Cu4La4AsP3 (space group Imm2, #44) by DFT-r2SCAN => As–neighbour distance averaged over the 3 closest atoms 2.392 Å
In4AsP3S4 (space group Cm) by DFT-PBEsol => As–neighbour distance averaged over the 3 closest atoms 2.550 Å, P–neighbour distance averaged over the 3 closest atoms 2.422 Å
Al6B2N2As5P (space group P1, #1) by DFT-r2SCAN => As–neighbour distance averaged over the 3 closest atoms 2.313 Å